PdAs2 [Pa-3], (001) surface, 9.0 Å film by DFT (PBEsol) -> computed band-gap energy 0.00 eV
CuScAsCl [R3m], 2D sheet, thickness 1 layer by hybrid DFT (HSE06) -> computed band-gap energy 0.00 eV
AlIn2Ga9Se12 [P31m] by r2SCAN+D3(BJ) -> computed band-gap energy 1.29 eV
GaAl5N6 [P31m] by PBE0@PBE -> computed band-gap energy 5.60 eV